Calculated properties

zinc-blende GaAs (space group F-43m), Cu on Ga's site next to Ga on As's site, in its lowest form at each charge by HSEsol -> lowest principal value of the elastic dipole (positive if it expands the crystal) (charge -2, Fermi level at the valence band top) -8.9 eV, middle principal value of the elastic dipole (positive if it expands the crystal) (charge -2, Fermi level at the valence band top) 4.6 eV, highest principal value of the elastic dipole (positive if it expands the crystal) (charge -2, Fermi level at the valence band top) 4.6 eV
wurtzite aluminum nitride (space group P63mc), complex formed by Mg substituting for Al and H at an interstitial site, charge -1, spin 1/2, about Cs symmetry, nucleus: Al with 4 N at 1.87 to 1.90 Å, 4.0 Å from the atom with the most spin by PBEsol on HSE06 geometries (remark: this charge is never the stable one) -> quadrupole coupling eQVzz/h of ²⁷Al 1.90 MHz, net spin on the atom (in its Voronoi cell) 0.011 electrons
niobium metal (space group Im-3m), (110)[1-10] shear loading, all other σij = 0 by r2SCAN meta-GGA (remark: past the first instability in r2SCAN) -> distance between the Nb-Nb neighbours that the load stretches most (at 7% shear strain) 3.409 Å, distance between the Nb-Nb neighbours that the load stretches most (at 10.5% shear strain) 3.466 Å, distance between the Nb-Nb neighbours that the load stretches most (at 14% shear strain) 3.528 Å, distance between the Nb-Nb neighbours that the load stretches most (at 17.5% shear strain) 3.593 Å, distance between the Nb-Nb neighbours that the load stretches most (at 19.2% shear strain) 3.626 Å, distance between the Nb-Nb neighbours that the load stretches most (at 21% shear strain) 3.660 Å
La on Zr's site in amorphous ZrB2, mean over sites by PBEsol on r²SCAN geometries (remark: not checked against measurements; a learned potential made the glass; sites were chosen for an easy hop of the host's atom) -> binding energy to a neighbouring Zr vacancy (positive if they attract) 0.52 eV, barrier to hop into a neighbouring Zr vacancy 0.61 eV, activation energy of the vacancy hop relative to Zr's own (barrier difference less binding) -1.53 eV
chlorinated monoclinic HfO2(-111), with 9.2 Cl per nm², ligand transfer Cl* + Zn(CH3)2 → CH3* + ZnCl(CH3), which hands CH3 to a top Hf atom (originally bonded to 4 O and 3 Cl), 1.31 nm² cell by transition-state theory on HSE06-D3(BJ)//r²SCAN+rVV10 (remark: r2SCAN+rVV10 missed its lab check on barriers; includes the strain of a crowded layer; the products lie above the transition state) -> log10 of the rate of crossing the barrier in s⁻¹ (from the gas at 1 Torr, per free site, 150 °C) -5.4, log10 of the rate of crossing the barrier in s⁻¹ (from the gas at 1 Torr, per free site, 250 °C) -4.2, log10 of the rate of crossing the barrier in s⁻¹ (from the gas at 1 Torr, per free site, 350 °C) -3.4, log10 of the rate constant of crossing the barrier in s⁻¹ (from the adsorbed state, 150 °C) 0.5, log10 of the rate constant of crossing the barrier in s⁻¹ (from the adsorbed state, 250 °C) 2.6, log10 of the rate constant of crossing the barrier in s⁻¹ (from the adsorbed state, 350 °C) 4.0
indiffusion of atomic fluorine at the silicon/titanium-terminated TiSi(210) surface, axes b < c < a, 1.0 F atoms/nm², from its most stable site on the surface to that up to 2.15 Å deep by RPBE on rescaled rev-vdW-DF2 geometries (remark: not checked against measurements) -> overall barrier (without zero-point energy) 3.45 eV
6-cation-layer rutile (P42/mnm) TiO2(110) slab in vacuum, 2×1 cell, bare, 1 Be on Ti sites and 1 O vacancy per 38 Å² cell, dopants in the outermost cation layer by r²SCAN+rVV10 (remark: not checked against measurements) -> mean effective coordination number of Be 3.7, mean bond length of Be 1.629 Å, mean Bader charge of Be 1.74 e, shortest distance from Be to O vacancy 2.90 Å, mean change in the bond vectors far from the dopants 0.01 Å
face-centered cubic elemental silver, Be on a lattice site by RPBE (remark: the same calculation in PBEsol missed its lab check) -> relaxation volume -9.0 Å³, slope of the formation energy with tensile biaxial strain in the (111) plane 48 meV/%, slope of the formation energy with tensile strain under uniaxial stress along [100] 7 meV/%
α-cristobalite SiO2 (101) with silanol number αOH = 4.9 nm⁻² (single silanols), C atom (in C7H9O3Ru; bonded to 3 H and C) of the adsorbed product of the step O-Ru(EtCp)* + O3 → O-Ru(EtCpO3)* (earlier: Ru(EtCp)(dmpd) binds at O-H and loses dmpd as Hdmpd; dmpd = 2,4-dimethylpentadienyl), adsorbate coverage of 0.61 per nm² by HSE06 ΔSCF on r²SCAN+rVV10 geometries (remark: not checked against measurements; the product may have lower forms) -> core-level C 1s binding-energy shift (relative to C bonded to 3 H and C in gaseous Ru(EtCp)(dmpd), 1.52 Å from its heavy neighbour) -0.29 eV
thermal ALD of Ru on Ru(10-15) from Ru(Me-amd)2(CO)2, then Si2H6, doses: 10 Pa for 2 s then 100 Pa for 10 s, with 5 s purges, Me-amd: N,N'-dimethylacetamidinate by a mean-field microkinetic model on r²SCAN+rVV10//rev-vdW-DF2 (worse than guessing on published processes) (remark: this model missed its lab check; every site acts as a step edge in the model; the precursor already loosens a ligand as it lands; the model has no sink for the precursor's carbon, so any that stays limits growth; saturation is unsure, as dense layers rebuild the surface; no growth of Ru, with solid Ru2Si3 favoured; that may be false, as this functional puts deposition too far uphill) -> net Ru growth per cycle (400 °C) 0.00 atoms/nm²
bare (111)-oriented Rh, band of the in-plane vibration of H bonded to three Rh (the lower in wavenumber of 2 such; one mode per cell) at the reacting site before the step OMe* + H* → MeOH (earlier: MeOH dissociates at a bond to H), A_cell = 1.0 nm² by rev-vdW-DF2 (remark: such values missed their lab check in r2SCAN+rVV10) -> harmonic wavenumber 690 cm-1
H-terminated Si0.5Ge0.5(100)-(2×1) with one H per dimer atom, etch step (*GeH)(*Si)2SiH + H(g) → (*Si)2SiH2 + *GeH• (H• breaking the Si-Ge dimer bond, from the Si side), at a site with one Si that starts bonded to H at 1.49, Si at 2.35, Si at 2.36 and Ge at 2.46 Å, whose 2.46 Å bond breaks, 1.22 nm² cell by rev-vdW-DF2//r²SCAN+rVV10 (remark: not checked against measurements; one random arrangement of the alloy) -> reaction energy (from the separated reactants to the product) -1.56 eV
2H-molybdenum ditelluride (space group P63/mmc), Ge substituting for Mo by r²SCAN+rVV10 -> distance from the Ge atom to its nearest neighbour, Te (charge +2) 2.69 Å, displacement of the Ge atom from the lattice site (charge +2) 1.07 Å, distance from the Ge atom to its nearest neighbour, Te (charge 0) 2.69 Å, displacement of the Ge atom from the lattice site (charge 0) 0.95 Å, distance from the Ge atom to its nearest neighbour, Te (charge -1) 2.68 Å, displacement of the Ge atom from the lattice site (charge -1) 0.88 Å
orthorhombic (Pca2_1) Hf0.5Zr0.5O2(001) ferroelectric capacitor with Ti-terminated TiN(111) electrodes at zero bias, 8 cation planes thick, ordered alloy, rock-salt TiN strained to fit the film, abrupt single-domain model, polarization counted from cubic fluorite, with W in place of all the outermost cations and 1 O added for each outermost cation at its top interface by PBEsol on r²SCAN+rVV10 geometries (remark: not checked against measurements) -> energy difference between the polarities (polarized up minus down) -1.20 J/m²
deposition of Ni2Si(s) from 2 Ni(CH2CHCH2)2(g) and 3 SiH2Cl2(g) with release of 2 SiHCl3(g) and 4 CH3CHCH2(g) by r²SCAN+rVV10//rev-vdW-DF2 (remark: this method missed its lab check, putting depositions too far uphill) -> electronic reaction energy -5.34 eV, reaction free energy with each gas at 1 bar (200 °C) -5.91 eV, reaction free energy with each gas at 1 bar (300 °C) -6.09 eV, reaction free energy with each gas at 1 bar (400 °C) -6.26 eV
luzonite Ga3AlAs4 (space group P-43m), K on Ga's site, an ordered alloy by HSE06 hybrid DFT -> highest stable charge 1 e, lowest stable charge -2 e